Computed values

hydroxylated α-cristobalite SiO₂(101) (single silanols, 4.9 OH/nm²), band of the symmetric N-C stretch of CH3 bonded to N (3 modes per cell) at the reacting site after the step O-H* + HfCp(NMe2)3 → O-Hf(NMe2)3* + CpH, computational cell 1.6 nm² in area
functional: PBEsol
remark: not checked against measurements; the product may have lower forms
IR intensity per cell with the field normal to the surface: 100 km/mol

β-Si₃N₄(0001) covered with NH₂ (6.0 nm⁻²) and NH (6.0 nm⁻²), band of the symmetric N-H stretch of weakly hydrogen-bonded NH2 bonded to Si (2 modes per cell) at the reacting site after the step N-MoF5* + NH3 → N-MoF4(NH2)* + HF (earlier: MoF6 binds at N-H and loses F as HF; one surface proton had also moved), computational cell 1.5 nm² in area
functional: PBEsol
remark: not checked against measurements; the product may have lower forms
IR intensity per cell with the field normal to the surface: 1.3 km/mol

p(2×2) buckled-dimer reconstruction of clean Si(100), band of the Si-N stretch of N bonded to two C and Si (mixed with the symmetric N-C stretch of CH3 bonded to N; one mode per cell) at the reacting site after the step HfCp(NMe2)3 → Hf(C5H5)(NMe2)2* + NMe2*, computational cell 1.2 nm² in area
functional: rev-vdW-DF2
remark: not checked against measurements; the product may have lower forms
IR intensity per cell with the field normal to the surface: 4.3 km/mol